DFT results

crystal & symmetry & method & result & experiment \\
\hline
N1 Nb1 O1 & I4$_1$md & r2SCAN & electronic permittivity 8.02 & - \\
LiHoCu2Cl6 & Pmn21 & r2SCAN & electronic permittivity 3.29; lowest optical vibration at Γ 36 cm⁻¹; highest vibration at Γ, with the longitudinal shift 425 cm⁻¹; mean frequency of the polar vibrations 117 cm⁻¹ & - \\
cinnabar-type HgTe & - & r2SCAN & electronic permittivity 13.71 & HgTe (F-43m): electronic permittivity 15.1 \\
PbBi2Po2Te2 & R-3m & r2SCAN & electronic permittivity 32.31 & - \\
monoclinic NaN$_3$ & - & HSE06 & electronic permittivity 2.24; lowest optical vibration at Γ 118 cm⁻¹; highest vibration at Γ, with the longitudinal shift 2326 cm⁻¹ & NaN3 (R-3m): electronic permittivity 2.2 \\
Pb2SnF6 & P21/c & r2SCAN & electronic permittivity 3.41 & - \\
Br1 K1 O3 & R3m & r2SCAN & electronic permittivity 2.76; lowest optical vibration at Γ 98 cm⁻¹; highest vibration at Γ, with the longitudinal shift 840 cm⁻¹ & - \\
H5 Mo1 O9 Te1 Tl3 & P1 & r2SCAN & electronic permittivity 3.90 & - \\